First-principles data

DFT-r2SCAN run on amorphous Si50Li30B20 oxide (remark: a learned potential made the glass) finished: ε(0) = 5.22
DFT-r2SCAN run on amorphous Si50La39P11 oxide (remark: a learned potential made the glass) finished: ε(0) = 11.1